{"formula": "Al1 Cu1 S1 Se1", "sg": "I212121, no. 24", "xc": "r2SCAN", "net spin moment [μ_B/atom]": 0.00}
{"formula": "chalcopyrite cadmium germanium diarsenide", "xc": "r2SCAN+rVV10", "net spin moment [μ_B/atom]": 0.00}
{"formula": "Br6 Cd2 Hg1", "sg": "C222, no. 21", "xc": "r2SCAN+rVV10", "net spin moment [μ_B/atom]": 0.00}
{"formula": "KWO2N", "sg": "Pbcm", "xc": "r2SCAN+rVV10", "net spin moment [μ_B/atom]": 0.00}
{"formula": "AlSiS3", "sg": "P-31m", "xc": "r2SCAN+D4", "net spin moment [μ_B/atom]": 0.00}
{"formula": "As1 Rb1 Rh1", "sg": "P4/nmm, no. 129", "xc": "vdW-DF3-opt2", "net spin moment [μ_B/atom]": 0.00}
{"formula": "CuAlCl4", "sg": "P-42c", "xc": "rev-vdW-DF2", "net spin moment [μ_B/atom]": 0.00}
{"formula": "LaAsO3", "sg": "Pm-3m", "xc": "r2SCAN+rVV10", "net spin moment [μ_B/atom]": 0.00}
{"formula": "RbHIBr", "sg": "R3m", "xc": "r2SCANh", "net spin moment [μ_B/atom]": 0.00}
{"formula": "ordered Ba0.5Sr0.5HI", "sg": "P4mm, no. 99", "xc": "r2SCAN", "net spin moment [μ_B/atom]": 0.00}
{"formula": "Na2ZrO3 (sodium zirconium oxide)", "sg": "C2/c, no. 15", "xc": "r2SCAN+rVV10", "net spin moment [μ_B/atom]": 0.00}
{"formula": "cubic nickel diphosphide", "sg": "Pa-3, no. 205", "xc": "PBEsol", "net spin moment [μ_B/atom]": 0.00}
{"formula": "Mg3 Ni20 P6", "sg": "Fm-3m, no. 225", "xc": "r2SCAN", "net spin moment [μ_B/atom]": 0.00}
{"formula": "MnFe4CoSi2", "sg": "Pmm2", "xc": "r2SCAN", "net spin moment [μ_B/atom]": 0.00}
{"formula": "Br1 Cs1 F1", "sg": "I4/mmm, no. 139", "xc": "r2SCAN", "net spin moment [μ_B/atom]": 0.00}
{"formula": "Ga1 Na1 Te2", "sg": "Pna21, no. 33", "xc": "r2SCAN+rVV10", "net spin moment [μ_B/atom]": 0.00}
{"formula": "Sr2GeS4", "sg": "P21", "xc": "r2SCAN+rVV10", "net spin moment [μ_B/atom]": 0.00}
{"formula": "Ge1 Na2 O4 Sr1", "sg": "I-42m, no. 121", "xc": "r2SCAN", "net spin moment [μ_B/atom]": 0.00}
{"formula": "Au1 Cd1 La1", "sg": "P-62m, no. 189", "xc": "r2SCAN", "net spin moment [μ_B/atom]": 0.00}
{"formula": "Cs2 Pb1 S3", "sg": "Cmcm, no. 63", "xc": "r2SCAN+rVV10", "net spin moment [μ_B/atom]": 0.00}
{"formula": "SrGa2Te4", "sg": "I-4", "xc": "HSE06", "net spin moment [μ_B/atom]": 0.00}
{"formula": "Ba2GaSi3", "sg": "P3m1", "xc": "r2SCAN", "net spin moment [μ_B/atom]": 0.00}
{"formula": "P1 Re1 S1", "sg": "Pmn21, no. 31", "xc": "vdW-DF3-opt2", "net spin moment [μ_B/atom]": 0.00}
{"formula": "B3 Be8", "sg": "I4/mmm, no. 139", "xc": "r2SCAN", "net spin moment [μ_B/atom]": 0.00}